DFT results

μ-Fe7Mo6 by r2SCAN -> density of electronic states at εF 0.95 per eV per atom
GdH2Cl in R-3m by r2SCAN+rVV10 -> conduction-band density-of-states effective mass 5.6 m0, electron effective density of states (Nc) at 300 K 3.3e+20 cm⁻³, energy separation to the next conduction band of the same spin 0.19 eV, effective hole mass 0.37 m0, density of states effective mass of holes 1.0 m0, NV (300 K) 2.5e+19 cm⁻³
Sc4InSiN2 in P-6m2 by r2SCAN -> stiffness matrix element C11 228 GPa, stiffness matrix element C12 65.2 GPa, stiffness matrix element C13 62.3 GPa, stiffness matrix element C33 243 GPa, stiffness matrix element C44 83.2 GPa
tetragonal Pt5MnAs in P4/mmm, #123 by r2SCAN -> real part of the dielectric constant at a wavelength of 633 nm -3.8, imaginary permittivity ε″ at 633 nm 33
hexagonal CdSe in P63/m, #176 by r2SCAN+rVV10 -> EFG Vzz (Cd) 5.54 ×10²¹ V/m², asymmetry parameter η of the Cd EFG tensor 0.85, EFG Vzz (Se) -7.47 ×10²¹ V/m², asymmetry parameter η of the Se EFG tensor 0.73
Lu(IO3)F2 in C2 by r2SCAN -> hole effective mass along a direction 27° from [101] 1.1 m0, mh* along b 2.8 m0, hole effective mass along a direction 13° from [10−1] 25 m0
hexagonal Tc2La2Br in P63/mmc, #194 by r2SCAN+rVV10 -> occupation n_4p per Br atom 5.3, occupied Br 4p band center relative to the Fermi level -5.92 eV
Y4As2PS in P2/m by r2SCAN -> minimum Y–P interatomic distance 2.83 Å, minimum Y–As interatomic distance 2.85 Å, minimum Y–S interatomic distance 2.86 Å